DFT results

We ran r2SCAN+rVV10 on one Ni adatom on the Mo(110) surface biaxially compressed by 3% (remark: this method missed its lab check on metal adatoms) and found that its adatom adsorption energy E_ads (gas-phase atom as zero, negative if bound) is -4.482 eV. We ran DD-r2SCAN on Ba on Hf's site next to F on O's site in monoclinic HfO2 (P21/c) (in its lowest form at each charge) (remark: not checked against measurements) and found that its lowest principal elastic dipole moment at charge -1 and EF = Ev (positive sign: defect expands the lattice) is 15.2 eV, its P2 (principal elastic dipole components ordered P1 ≤ P2 ≤ P3, positive = expansive), q = -1, EF = E_VBM is 24.9 eV and its P_max(q = -1, EF = E_VBM), largest eigenvalue of the elastic dipole tensor (positive = expansion) is 36.1 eV. When an O atom (bonded to 1 In and 3 Zn; 3.66 Å from the defect) at an O vacancy (charge +2; the missing O was bonded to 3 In and 1 Zn; nearest metals In at 2.1 Å, In at 2.4 Å, In at 2.7 Å, Zn at 2.8 Å and Zn at 3.4 Å) in non-crystalline In–Ga–Zn oxide with [In]:[Ga]:[Zn] = 2:1:3 is calculated with r²SCAN (remark: such values missed their lab check; a learned potential made the glass; includes a lasting rearrangement of the glass; the sign means little, as η is near 1), the C_Q(¹⁷O) is 2.46 MHz and the EFG tensor asymmetry is 0.93. When an In atom (bonded to 6 O; 3.99 Å from the defect) at an O vacancy holding one H (charge -1; as H on metal; the missing O was bonded to 2 In, 1 Ga and 1 Zn; nearest metals Zn at 1.8 Å, Ga at 2.0 Å, In at 2.2 Å, In at 2.6 Å and In at 3.3 Å) in amorphous In-Ga-Zn oxide (In:Ga:Zn = 3:2:1) is calculated with LAK on r2SCAN geometries (remark: such values missed their lab check, which had only other elements; a learned potential made the glass; it may ionize in a larger cell; metals trap two of the electrons, and in HSE06 such forms are almost never as stable as charge +1; includes a lasting rearrangement of the glass), the ¹¹⁵In NMR quadrupolar coupling parameter C_Q is 125 MHz. We ran transition-state theory with Eckart tunneling on ωB97M-V//ωB97X-D3(BJ) on the vapor-phase reaction of the amidinate Ir(Me-amd)(CO)2 with HI yielding IrH(Me-amd)I(CO)2 (Me-amd: N,N'-dimethylacetamidinate) (remark: this method missed its lab check on rates; overstated, as the saddle lies below the reactants; may be far slower at low pressure) and found that its log10 of the per-collision reaction probability at 100 °C in the high-pressure limit is -4.9, its log10 of the per-collision reaction probability at 200 °C in the high-pressure limit is -4.9, its log10 of the per-collision reaction probability at 300 °C in the high-pressure limit is -4.8 and its log10 of the per-collision reaction probability at 400 °C in the high-pressure limit is -4.8. When an As-for-O substitution in α-alumina (R-3c) (net magnetization 0 μB (q = +1), 1 μB (q = 0)) is calculated with HSE (remark: a lower electronic state was found; other motions may carry the capture; one vibration describes it poorly; such barriers missed their lab check, and real ones can be far lower), the Marcus hole-capture barrier, q = 0 is 0.37 eV. When flat-constrained layered hexagonal ZnO with 4.17% Se substitution on the anion sublattice (Zn48O46Se2 supercell, cell shape and volume relaxed to zero stress) is calculated with r2SCAN+rVV10, the mean Bader charge on Zn atoms is 1.29 e, the mean Bader charge on O atoms is -1.31 e and the mean Bader charge on Se atoms is -0.87 e. When N interstitial migration in MoP (molybdenum phosphide) (P-6m2) (transport along [001], the axis of lowest mobility) is calculated with PBEsol + harmonic transition-state theory on rescaled r2SCAN geometries and vibrations (remark: not checked against measurements; most of the impurity would be trapped at vacancies, so a measured diffusivity would be lower), the log10 diffusivity (m²/s, T = 100 °C) is -36.5, the log10 diffusivity (m²/s, T = 400 °C) is -22.8, the log10 diffusivity (m²/s, T = 800 °C) is -16.4, the activation energy for diffusion from the Arrhenius slope at 400 °C is 2.28 eV and the log10 of the diffusion pre-exponential factor D0 (m²/s) at 400 °C is -5.7. When the reaction H* + H* → H2(g) (recombinative desorption) at two bonded surface atoms (Ga-H and Sb-H) on otherwise clean GaAs(110) surface (1.35 nm² surface cell) is calculated with r2SCAN+rVV10, the zero-point energy difference between transition state and initial state is -0.06 eV and the ΔE_ZPE of the reaction, with the products at infinite separation is -0.09 eV. We ran harmonic transition-state theory on rev-vdW-DF2 on the surface reaction Si3H8* + Cl* → SiH3SiH2SiH2* + HCl* on an Ni/Si-terminated NiSi(111) slab precovered with 6.9 Cl adatoms per nm² (surface cell area 1.16 nm²) (remark: this method missed its lab check on clean surfaces' barriers; the surface itself rearranges) and found that its log10 of the reverse rate constant in s⁻¹ at 300 °C, per site at unit coverages is 4.0. We ran PBEsol ΔSCF on r2SCAN geometries on a Hg-for-Ti substitution in rutile (titanium dioxide) (charge -2, atom: Ti with 6 O at 1.86 to 2.00 Å, 3.0 Å from the defect) (remark: such values missed their lab check, which had only other elements) and found that its EB(Ti 2p) − EB(Ti 2p, perfect crystal) is -0.34 eV. We ran r2SCAN+rVV10 on substitutional Si on the W site next to Se vacancy in freestanding 2H-WSe2 monolayer (remark: a lower bound, as the guest's own compounds aren't counted; not checked against measurements) and found that its energy of formation when neutral, tungsten-rich, taking silicon from its diamond-structure crystal is 4.12 eV and its energy of formation when neutral, selenium-rich, taking silicon from its diamond-structure crystal is 3.31 eV. We ran HISS on a Mn-for-Hf substitution in HfSiO4 (hafnium silicate) (I41/amd) (net magnetization 5 μB (q = +2), 4 μB (q = +1)) (remark: the spin is unsure; this method missed its lab check) and found that its (+2/+1) defect level above the top of the valence band is 0.69 eV and its (+2/+1) defect level below the bottom of the conduction band is 7.51 eV. We ran HSE on an O vacancy defect near the interface of an amorphous SiO2 film with a β-Ga2O3(010) substrate (site in the amorphous SiO2 film, 5.8 Å off interface 1, CN = 2 (Si)) (remark: one site in one model) and found that its net spin magnetic moment in charge state +1 is 1 μ_B, its shortest Si-Si distance across the vacancy in charge state +1 is 3.70 Å and its Hirshfeld spin moment of the Si atom carrying the most spin, charge state +1 is 0.65 μ_B. We ran HSE06 ΔSCF on r2SCAN+rVV10 geometries on a Cl atom (in ClH2Si; bonded to Si, and to Zr of the surface) of the adsorbed product of the step O-H* + SiH2Cl2 → O-SiH2Cl* + HCl on hydroxylated monoclinic ZrO2(-111), with 4.5 bridging OH per nm² (coverage 0.75 per nm²) (remark: its lab check passed, but had no case like this; the product may have lower forms) and found that its EB(Cl 2p3/2) (adsorbate-free surface E_vac = 0, calibrated to one experimental line) is 203.36 eV. When CH3N(CH3)CH2CH2N(CH2)CH2 on Co/Si-terminated CoSi2(110) is calculated with optB88-vdW//rev-vdW-DF2 (remark: the same calculation in rev-vdW-DF2 missed its lab check), the formation energy relative to CH4(g), NH3(g) and H2(g) is 4.86 eV. When a bilayer of HfSSe (Se-Hf-S from the bottom) on HfSe2 midway between AbC AbC and AbC BcA stacking (sites lettered from the bottom, anions in capitals, strained to a common lattice) is calculated with HSE06-D3(BJ) on r2SCAN+rVV10 geometries (remark: not checked against measurements; sensitive to the layer spacing, which this method didn't relax), the relative energy with respect to AbC AbC stacking is 42.39 meV per unit cell. When O on P's site next to O on P's site in zinc-blende GaP (F-43m) (charge -2, C1 symmetry, local vibrational mode: the 5th highest of 5, in a phonon gap) is calculated with r²SCAN (remark: its lab check passed, but had no case like this; the cell may be too small), the ν_harm is 263 cm⁻¹. When Ti_i in amorphous Zr41Si11N48 (relaxation started from the biggest holes in the network, averaged over sites) is calculated with r²SCAN (remark: not checked against measurements; a learned potential made the glass; an estimate, as the glass settled further at some sites), the E_sol vs. bulk Ti is -0.39 eV. We ran RPBE at r2SCAN's lattice on a defect pair of a P-for-Si substitution and a vanadium-for-Si substitution in 4H-silicon carbide (4H host, C1-symmetric defect of net charge 0) and found that its average P–C bond length over 3 bonds to the defect P is 1.808 Å. When a Cr-for-W substitution in W2C (ditungsten carbide) (P-31m) is calculated with optB86b-vdW on r2SCAN geometries, the μ(Cr) is 1.27 μ_B. When an adsorbed In monomer at a type-B step (triangular microfacet) on Au(111) is calculated with r2SCAN+rVV10, the E_step − E_terrace (adatom at the lower step edge) is -0.469 eV. We ran HSE on a P-for-As substitution in ordered Ga0.875Al0.125As (F-43m) (site 16e of an ordered alloy, neighbours 1×Al and 3×Ga, ⟨d⟩ = 2.45 Å) and found that its only stable charge state is 0.00 e. We ran DD-r2SCAN on Be on Ga's site next to F on N's site in wurtzite GaN (P63mc) (in its lowest form at each charge) (remark: not checked against measurements) and found that its relaxation volume in charge state +1 with the Fermi level at the valence band maximum is -1.4 Å3, its relaxation volume at charge +1, Fermi level at the bottom of the conduction band is 4.6 Å3, its strain derivative of the defect formation energy, dE_f/dε, for biaxial tension in the (001) plane, q = +1, EF at the VBM is -32 meV/%, its strain derivative of the defect formation energy for uniaxial stress along [100] (tensile strain positive), charge state +1, EF at the VBM, minimum over defect orientations is -30 meV/% and its maximum strain derivative of the defect formation energy over orientations, uniaxial tension along [100], charge state +1, Fermi level at the VBM is 27 meV/%.